Relaxed structures from a DFT study of N on O's site next to N on O's site in GeO2 (P3121)

They can include metastable forms, forms that only their symmetry keeps from distorting, and reference structures, such as a clean host or a free molecule. Many lattices were held, and may come from another functional. Learned potentials proposed many of the starting structures, and made any amorphous part.

A supercell with the defect (42 Ge, 2 N and 82 O atoms, charge +1, net moment 1 μB), relaxed in HSE06:
126
Lattice="-2.4936 4.3191 -11.3491 12.4682 -4.3191 0 -9.9746 -8.6383 0" pbc="T T T"
Ge 1.38 -6.281 -11.323
Ge 3.849 -2.071 -11.26
Ge -6.157 -1.968 -11.323
Ge -1.135 -1.937 -11.325
O -9.318 -4.792 -11.035
O -4.168 -4.722 -10.864
O 0.738 -4.748 -10.828
O 3.291 -0.495 -10.777
O -1.754 -0.399 -10.821
O 8.23 -0.412 -10.849
O -6.904 -0.535 -10.691
O 1.216 1.278 -10.086
O -3.757 -7.345 -9.992
O -6.243 -3.062 -9.97
O -1.261 -3.015 -9.964
O -3.742 1.339 -9.983
O 1.337 -7.312 -9.916
O 3.623 -3.146 -9.894
Ge -10.186 -4.41 -9.589
Ge -5.163 -4.332 -9.491
Ge -2.753 0.014 -9.459
Ge 2.241 0.009 -9.483
Ge 7.221 -0.03 -9.479
Ge -0.237 -4.318 -9.448
Ge 4.645 -4.418 -9.275
O -6.157 -5.678 -9.041
O 1.207 -1.287 -8.958
O -1.311 3.036 -8.974
O -1.245 -5.642 -8.947
O -3.79 -1.282 -8.947
O 6.192 -1.322 -8.941
O 3.625 -5.642 -8.486
O -8.933 -4.174 -8.381
O -1.772 -8.251 -8.096
O -4.21 -3.904 -8.096
O 0.752 -3.901 -8.077
O -1.764 0.426 -8.075
O 3.154 0.471 -8.067
O 5.732 -3.917 -8.017
Ge -6.101 -6.656 -7.613
Ge -1.152 -6.717 -7.589
Ge -3.616 -2.353 -7.584
Ge 1.377 -2.353 -7.593
Ge -1.183 1.982 -7.592
Ge 3.98 -7.059 -7.536
Ge 6.329 -2.356 -7.544
O -1.963 -2.564 -7.106
O 3.014 -2.578 -7.057
O 0.478 1.849 -7.083
O 0.493 -6.995 -7.043
O -4.496 -6.934 -7.019
O -6.857 -2.753 -6.991
O 7.969 -2.598 -7.02
O -6.966 -5.813 -6.333
O 0.49 -10.321 -6.202
O -1.97 -6.059 -6.198
O -4.443 -1.689 -6.19
O 0.535 -1.7 -6.213
O 5.479 -1.67 -6.183
N 2.937 -7.449 -5.932
Ge -8.598 -6.023 -5.817
Ge -3.617 -6.264 -5.67
Ge -1.106 -1.962 -5.717
Ge 8.833 -1.958 -5.651
Ge 3.831 -1.892 -5.675
Ge 6.407 -6.278 -5.641
Ge 1.223 -6.593 -5.531
N 3.095 -8.621 -5.281
O 5.6 -4.797 -5.229
O -4.22 -4.717 -5.159
O 3.183 -0.344 -5.207
O -1.723 -9.048 -5.122
O 0.96 -4.933 -5.108
O -1.738 -0.461 -5.123
O -8.673 -7.026 -4.384
O -1.204 -3.141 -4.446
O -3.755 -7.317 -4.29
O 3.693 -3 -4.33
O 8.727 -3.045 -4.292
O -6.197 -2.985 -4.245
O 0.867 -7.506 -4.093
Ge 2.197 0.179 -3.867
Ge -2.735 -8.621 -3.767
Ge -0.151 -4.37 -3.839
Ge 9.722 -4.371 -3.764
Ge -5.182 -4.314 -3.763
Ge 4.707 -4.311 -3.804
Ge 2.107 -8.636 -3.629
O 1.333 -10.123 -3.283
O 3.718 -5.654 -3.278
O -6.249 -5.584 -3.265
O -1.215 -5.616 -3.265
O 6.232 -1.315 -3.291
O 1.15 -1.109 -3.318
O 8.675 -5.649 -3.221
O -6.773 -8.15 -2.481
O 5.754 -3.928 -2.469
O 0.802 -3.81 -2.508
O -1.779 -8.198 -2.374
O 3.19 -8.209 -2.357
O -4.196 -3.952 -2.378
O 10.722 -4.003 -2.381
Ge 1.365 -2.247 -2
Ge -6.123 -6.655 -1.895
Ge -1.155 -6.656 -1.866
Ge 3.862 -6.668 -1.859
Ge 6.385 -2.396 -1.936
Ge 1.393 -11.129 -1.846
Ge -3.624 -2.399 -1.848
O 3.012 -2.574 -1.534
O -4.496 -6.935 -1.361
O -1.965 -2.605 -1.385
O 8.02 -2.625 -1.399
O 3.032 -11.329 -1.317
O 5.48 -6.969 -1.32
O 0.482 -6.907 -1.333
O 5.519 -1.767 -0.563
O 0.529 -1.691 -0.571
O 0.532 -10.383 -0.538
O -6.965 -6.017 -0.507
O -2.041 -5.974 -0.522
O 2.992 -5.997 -0.514
O 7.986 -6.167 -0.436
Ge 3.858 -1.998 -0.128
Ge -1.114 -10.606 -0.02
Ge -1.102 -1.942 -0.026
